- the reaction HCOOH* → CHOH* + O* on Mo(110) precovered with 10.7 CO per nm², 1.12 nm² cell: r²SCAN+rVV10//rev-vdW-DF2 (remark: the same calculation in rev-vdW-DF2 missed its lab check on clean surfaces' barriers; any barrier to entering the layer is left out) energy of the transition state relative to the gas-phase reactant -0.24 eV
- HCOOH* dissociation to CHOH* + O* on CH3/Ru(0001) with 5.9 CH3 species/nm², surface cell area 1.02 nm²: optB88-vdW//rev-vdW-DF2 (remark: the same calculation in rev-vdW-DF2 missed its lab check on clean surfaces' barriers; any barrier to entering the layer is left out) energy of the transition state relative to the gas-phase reactant 0.07 eV